## amorphous InGaZnO<sub>4</sub> (a-InGaZnO<sub>4</sub>), Ga atom (bonded to 5 O; 3.53 Å from the defect) at interstitial H (charge -1; as H on metal; nearest metals Zn at 1.6 Å, In at 2.1 Å, Zn at 2.8 Å, In at 3.0 Å and Ga at 3.3 Å)
LAK on r2SCAN geometries results
remark: such values missed their lab check; a learned potential made the glass; usually not the lowest form at this charge
quadrupole coupling C_Q of ⁷¹Ga: 11.7 MHz

## molybdenum film growth reaction MoF<sub>6</sub>(g) + 3 CH<sub>3</sub>CH<sub>2</sub>OH(g) → Mo(s) + 3 CH<sub>3</sub>CHO(g) + 6 HF(g)
ωB97M-V with measured sublimation enthalpies results
remark: this method missed its lab check
reaction enthalpy at 298 K: 1.65 eV

## SiMe3(NMe2) adsorbed on bare α-quartz SiO2(0001), closed by siloxane bridges, coverage 0.70 per nm², intact
r2SCAN+rVV10 results
net Bader charge on the adsorbate: 0.02 e
vacuum level shift on adsorption: -0.10 eV

## SiH<sub>4</sub> on an unpassivated Si(100) wafer surface, p(2×2) with buckled dimers, associative (non-dissociative) adsorption at 0.85 nm⁻²
RPBE-D3//r2SCAN+rVV10 results
remark: the same calculation in r2SCAN+rVV10 missed its lab check; at best metastable, as a reacted form is lower in r2SCAN+rVV10
adsorption energy (negative if bound): -0.27 eV